DFT results

A (110)-oriented surface of Al2SiSe (I-42d) (film thickness 10.1 Å) was studied in MS-PBEl, where its E_vac − E_CBM equals 4.4 eV.

A (010) surface slab of Rb2AgNbS4 (with a thickness of about 14 Å) was studied in vdW-DF-cx, where its E_vac − E_CBM equals 3.0 eV.

A (001)-oriented surface of Al2GeO5 (Cmcm) (film thickness 9.4 Å) was studied in HSE06 hybrid DFT, where its E_vac − E_CBM equals 3.4 eV.

A (001)-oriented surface of SnO2 (Fd-3m) (film thickness 4.5 Å) was studied in DFT-LDA, where its E_vac − E_CBM equals 5.5 eV. Measurements on SnO2 (phase not stated) find an electron affinity of 4.3 eV (conduction band minimum relative to vacuum).

The (11-20) surface of Cd5SSe3Te (R3m) (8.6 Å film) was studied in r2SCAN meta-GGA, where its E_vac − E_CBM equals 4.1 eV.

Within HSE06 hybrid DFT, a (11-20)-oriented surface of ordered AlP0.2Sb0.8 (R3m) (film thickness 4.3 Å) is found to have an E_vac − E_CBM of 3.5 eV.

The (11-20) surface of Mg2Zn3Se4Te (R3m) (8.2 Å film) was studied in HSEsol+SOC, where its E_vac − E_CBM equals 3.5 eV.

A (100)-oriented surface of BaSrZnP2 (Cmc21) (film thickness 6.4 Å) was studied in HSE06 hybrid DFT, where its E_vac − E_CBM equals 2.2 eV.

The (010) surface of HfGeN2O (Cc) (6.2 Å film) was studied in DFT-LDA (remark: doubtful: the cells may differ in a second way, such as a distortion that only some of them made, so their differences needn't come from the stated change), where its E_vac − E_CBM equals 3.8 eV.

A (100)-oriented surface of Pb3Sn2SSe4 (I4/mmm) (film thickness 4.2 Å) was studied in DFT-LDA, where its E_vac − E_CBM equals 3.7 eV.

Within HSE06 hybrid DFT, a (100) surface slab of ordered Hg0.5Zn0.5S (film thickness ~10 Å, plane indexed on the ordered lattice, Se replacing the outermost S atoms) is found to have an E_vac − E_CBM of 4.0 eV.

Within optB88-vdW, a (001)-oriented surface of SrHN (Cmcm) (film thickness 13.6 Å) is found to have an E_vac − E_CBM of 1.7 eV.